Computed values

Pb2SeCTe5 (P3m1, no. 156) was studied in GGA-PBE (remark: doubtful: it includes the strain energy of another functional's geometry), where its ΔEf equals 0.39 eV per atom.
Within PET-OMat-S (machine-learned potential), La2Al3Sn (Pmm2) is found to have a ΔEf of -0.56 eV per atom.
Within GGA-PBE, SnGeSiS6 (P2) is found to have a mean atomic volume of 31.3 Å³/atom.
Within DFT-LDA, Sc2AlN3 (I4/mmm, no. 139) is found to have a minimum optical phonon frequency ω_min at the Γ point (imaginary modes negative) of 151.2 1/cm.
Hf2Au (I4/mmm, no. 139) was studied in revPBE, where its N(E) within ~0.2 eV of EF equals 0.357 states/eV per atom and its average Fermi velocity equals 4.906 10⁵ m/s.
Within GGA-PBE, Fe2Pt3Pd3 (P4mm, no. 99) (-0.75% (001) biaxial strain) is found to have a magnetic moment of 1.09 μB/atom.
LaYAl2O6 (P4/mmm) (-1.6% uniaxial strain along [001]) was studied in SevenNet-l3i5 (machine-learned potential), where its mean atomic volume equals 10.6 Å³/atom.
Within GGA-PBE, CsKF2 (P4/mmm, no. 123) (remark: doubtful) is found to have a reciprocal of the direction-averaged inverse hole effective mass of 1.742 m_0.